{"compound": "amorphous HfO2 with 6.7×10¹⁴ OH/cm²", "system": "reaction [C2H5O]* + Ru(tmm)(CO)3 → [C2H5O]Ru(tmm)(CO)2* + CO (Ru(tmm)(CO)3 = tricarbonyl(trimethylenemethane)ruthenium) at a full inhibitor layer of ethanol (bound by EtOH + OH* → C2H5O* + H2O; 5.9 per nm²), less one molecule per cell,, 1.19 nm² surface unit cell", "method": "rev-vdW-DF2//r²SCAN+rVV10", "remark": "not checked against measurements; a higher saddle may lie on the way; from a constrained structure, not a true saddle; one patch of a glass that a learned potential made; the constraint may raise the top", "ETS − E(separated reactants) [eV]": 2.93, "Ea from the adsorbed state [eV]": 3.43}
{"compound": "bare W(110)", "system": "reaction HfCp(NMe2)3 → Hf(C5H5)(NMe2)2* + NMe2* (HfCp(NMe2)3 = (cyclopentadienyl)tris(dimethylamido)hafnium) at a full inhibitor layer of butylphosphonic acid (bound by BuPO3H2 → PC4H10O3* + ½ H2; 5.4 per nm²), less one molecule per cell,, 1.48 nm² cell", "method": "optB88-vdW//r²SCAN+rVV10", "remark": "not checked against measurements; a surface atom is drawn up, over an unknown barrier; from a constrained structure, not a true saddle; the inhibitors move aside, over an unknown barrier; the reference layer relaxed to a lower form", "ETS − E(separated reactants) [eV]": 8.58, "Ea from the adsorbed state [eV]": 9.38, "shift of the transition-state energy by the inhibitor, inhibited less uninhibited surface, each at its best site [eV]": 10.82}
{"compound": "bare Mo(110)", "system": "reaction MoO2Br2 → MoOBr2* + O*, 1.12 nm² cell", "method": "RPBE//r²SCAN+rVV10", "remark": "r2SCAN+rVV10 missed its lab check on barriers; a higher saddle may lie on the way; a structure isn't fully relaxed; an unconfirmed saddle", "ETS − E(separated reactants) [eV]": -2.90}
{"compound": "a-Si3N4 slab terminated by NH2 (4.3 nm⁻²) and NH (4.3 nm⁻²)", "system": "reaction [CHO2]* + HfCl4 → Cl* + [CHO2]HfCl3 at a full inhibitor layer of HCOOH (bound by HCOOH + NH2* → CHO2* + NH3; 4.3 per nm²), less one molecule per cell,, 1.16 nm² surface unit cell", "method": "optB88-vdW//r²SCAN+rVV10", "remark": "not checked against measurements; an unconfirmed saddle; its edge-sharing tetrahedra may be unusually reactive; one patch of a glass that a learned potential made; the slab has a lower form", "ETS − E(separated reactants) [eV]": -0.24, "Ea from the adsorbed state [eV]": 1.26}
{"compound": "amorphous Al2O3 with 7.2×10¹⁴ OH/cm²", "system": "reaction MoCl5 → MoCl4* + Cl* at a full inhibitor layer of bis(dimethylamino)dimethylsilane (bound by SiMe2(NMe2)2 + H* → SiC4H12N* + C2H7N; 1.8 per nm²), less one molecule per cell,, 1.11 nm² surface unit cell", "method": "optB88-vdW//r²SCAN+rVV10", "remark": "not checked against measurements; one patch of a glass that a learned potential made; the slab has a lower form", "ETS − E(separated reactants) [eV]": -0.97, "Ea from the adsorbed state [eV]": 0.76, "shift of the transition-state energy by the inhibitor, inhibited less uninhibited surface, each at its best site [eV]": 0.61, "reaction energy to the adsorbed products, relative to the separated reactants [eV]": -1.43}
{"compound": "clean (0001) surface of ruthenium", "system": "reaction [C5H7O2]* + Ru(tmm)(CO)3 → [C5H7O2]Ru(tmm)(CO)2* + CO (Ru(tmm)(CO)3 = tricarbonyl(trimethylenemethane)ruthenium) at a full inhibitor layer of acetylacetone (enol) (bound by Hacac → C5H7O2* + ½ H2; 2.5 per nm²), less one molecule per cell,, 1.57 nm² surface unit cell", "method": "r²SCAN+rVV10", "remark": "not checked against measurements; the top may be a constrained point on the way into the layer", "ETS − E(separated reactants) [eV]": 0.05}
{"compound": "amorphous SiO2 with 4.1 OH per nm²", "system": "reaction O-H* + MoCl5 → O-MoCl4* + HCl at a full inhibitor layer of benzotriazole (bound by benzotriazole + OH* → C6H4N3* + H2O; 2.1 per nm²), less one molecule per cell,, 1.45 nm² cell", "method": "HSE06-D3(BJ)//r²SCAN+rVV10", "remark": "not checked against measurements; one patch of a glass that a learned potential made; the reference layer relaxed to a lower form; the slab has a lower form", "ETS − E(separated reactants) [eV]": -0.17, "Ea from the adsorbed state [eV]": 0.84, "shift of the transition-state energy by the inhibitor, inhibited less uninhibited surface, each at its best site [eV]": 0.34, "reaction energy to the adsorbed products, relative to the separated reactants [eV]": -0.30, "reaction energy including product desorption, relative to the separated reactants [eV]": -0.09}
{"compound": "bare Co(0001)", "system": "reaction Hf(NMe2)4 → Hf(NMe2)3* + NMe2* (Hf(NMe2)4 = tetrakis(dimethylamido)hafnium) at a full inhibitor layer of aniline (bound by aniline → C6H6N* + ½ H2; 2.0 per nm²), 1.47 nm² cell", "method": "rev-vdW-DF2//r²SCAN+rVV10", "remark": "not checked against measurements; the inhibitors move aside, over an unknown barrier", "ETS − E(separated reactants) [eV]": 0.20, "Ea from the adsorbed state [eV]": 1.16, "reaction energy to the adsorbed products, relative to the separated reactants [eV]": -0.51}
{"compound": "hydroxylated m-ZrO2(-111) with 4.5 × 10¹⁴ bridging OH/cm²", "system": "reaction O-H* + Ru(EtCp)2 → O-Ru(EtCp)* + EtCpH (Ru(EtCp)2 = bis(ethylcyclopentadienyl)ruthenium) at a full inhibitor layer of 3-hexyne (bound by hexyne + H* → C6H11*; 3.0 per nm²), less one molecule per cell,, 1.33 nm² surface unit cell", "method": "optB88-vdW//r²SCAN+rVV10", "remark": "not checked against measurements; the reference layer relaxed to a lower form", "ETS − E(separated reactants) [eV]": 0.90, "Ea from the adsorbed state [eV]": 1.86, "shift of the transition-state energy by the inhibitor, inhibited less uninhibited surface, each at its best site [eV]": 0.36, "reaction energy to the adsorbed products, relative to the separated reactants [eV]": 0.77, "reaction energy including product desorption, relative to the separated reactants [eV]": 1.96}